Simulation summary

Boltzmann equation in the hybrid HSE06, with Ca's mass set to 207.2 predicts that Ca2Sb2O7 (Imma) (temperature: 300, mass of: Ca, mass: 207.2) has an average lattice thermal conductivity at 300 K from the Boltzmann transport equation (HSE06, mass of one element changed) of 1.72 W/(m·K), a lattice thermal conductivity along the most conductive direction at 300 K from the Boltzmann transport equation (HSE06, atomic mass of one element changed) of 1.96 W/(m·K), a smallest eigenvalue of κ$_{lat}$ (HSE06, phonon BTE, T = 300 K, one element's mass altered) of 1.50 W/(m·K), a HSE06 BTE anisotropy factor of κ$_{lat}$ (max/min over directions) at T = 300 K with the mass of one atomic species changed of 1.31, a mean lattice thermal conductivity κ$_l$ at 300 K from HSE06 Boltzmann transport, with all elements monoisotopic and one assigned a different mass of 1.73 W/(m·K) and a mean frequency-normalised phonon broadening at 300 K from HSE06 Boltzmann transport with one element's atomic mass artificially changed of 3.50 %.
HSE06 gives ZnMnSnO$_4$ (P4$_1$22) a theoretical E$_{gap}$ of 2.6 eV.
r2SCAN gives AgCd$_3$ (P$\bar{6}$m2) a net magnetization of 0.0 Bohr magnetons per atom.
PBEsol gives Hf5Ge3 (P63/mcm) a volume of 19 Å³/atom.
r2SCAN+rVV10 predicts that BiInS$_3$ (Pnma) (temperature: 300) has a c-axis κ$_{lat}$ at 300 K from first-principles Boltzmann transport (r²SCAN) of 0.92 W/(m·K).
phonons alone in r2SCAN, at 300 K gives Y$_2$CdN (Cmcm) an electron MFP at 300 K (r²SCAN, incl. SOC correction if any) of 5.8 nm and a r2SCAN electron-phonon resistivity at 300 K, SOC-corrected where applicable of 48.75 micro-ohm cm.
r2SCAN+rVV10 gives a (10$\bar{1}$0)-oriented wurtzite aluminium nitride surface (P6$_3$mc) an E$_{vac}$ − E$_{VBM}$ of 5.8 eV. As measured, AlN (P63mc) has an ionisation energy of 9.5 eV (air-exposed epitaxial film, unchanged after sputter and anneal, synchrotron ARUPS).
r2SCAN predicts that Sr6BiAl(BO3)6 (R-3) has a low-frequency dielectric constant of 12.
harmonic phonons (r2SCAN+U, with PBEsol+U's Born charges) gives Cu$_6$CrO$_8$ (Fm$\bar{3}$m) (element: Cr) a lowest optical phonon frequency at Γ from r2SCAN+U (negative if imaginary) of 101 cm-1, a max. phonon frequency at q = 0 (r2SCAN+U, without NAC) of 642 cm-1, a wavenumber of the softest cell-doubling mode from r²SCAN+U (negative when imaginary) of 74 cm-1, a r2SCAN+U most negative phonon frequency (0 if no imaginary modes) of 0 cm-1, a highest r2SCAN+U phonon frequency of 662 cm-1 and an average vibrational frequency from r2SCAN with a Hubbard U correction of 365 cm-1.
Meep, on r2SCAN gives LuMoC2 (Pnma) a dense-line contrast of the mask of 97.0 % and a best focus (BF) difference between two pitches on the photomask of 5.7 nm.
r2SCAN predicts that Hf$_2$N$_2$S (Immm) has a LTC in the direction of easiest heat flow at 300 K from the phonon Boltzmann equation at the r2SCAN level of 20.14 W/(m·K).
r2SCAN gives clinopyroxene magnesium metagermanate a mass per unit volume of 4.43 g/cc, an energy relative to the most stable decomposition products of -8 meV per atom and a cohesive energy per atom of 5.17 eV atom⁻¹. In the lab, MgGeO3 (ilmenite, R-3) shows a density of 4.97 g/cm³.